Calculated properties

[HSE06] a C dangling bond (backed by three C) with added H near the interface of SiO2 on diamond(111), 0.9 Å into the diamond from interface 2 (remark: one site in one model; shallow levels aren't counted; a lower structure may be missing): stable charge across the gap of diamond = 0.00 e